| crystal | symmetry | system | method | remark | result |
|---|---|---|---|---|---|
| ZnSn2 | C2/m | - | PET-OMat-S (machine-learned potential) | doubtful: it relaxed to a cell whose proportions differ from the given one's by over 8%; without LO-TO splitting | highest phonon wavenumber at q = 0 (without LO–TO splitting) 134 cm^-1 |
| CaLaIn4 | Imm2 | -3% uniaxial strain along [100], other dimensions held | PET-MAD-S 1.6 (machine-learned potential) | - | strain energy Es 8.452 meV/atom; tension-positive uniaxial stress -3.448 GPa |